With DFT-r2SCAN, we obtain for AcScTeO$_6$ (P312, no. 149) (remark: without LO-TO splitting) a highest-frequency Γ mode without LO–TO splitting of 699 cm-1. With MACE-MPA-0 (machine-learned potential), we obtain for KB$_3$S$_5$ (P1, no. 1) (uniaxially strained by +2.4% along [010], zero transverse strain) (remark: without LO-TO splitting) a highest-frequency Γ mode without LO–TO splitting of 841 cm-1. With DFT-PBEsol, we obtain for SnCo$_3$Ge$_2$ (P6/mmm, no. 191) (remark: without LO-TO splitting) a highest-frequency Γ mode without LO–TO splitting of 320 cm-1. Calculations on rock-salt cadmium selenide (-2.4% equibiaxial strain in (110)) with DFT-r2SCAN (remark: without LO-TO splitting) yield a highest-frequency Γ mode without LO–TO splitting of 128 cm-1. Measurements on unstrained CdSe (wurtzite, P63mc) find a zone-centre TO phonon of 170 cm⁻¹ (E1).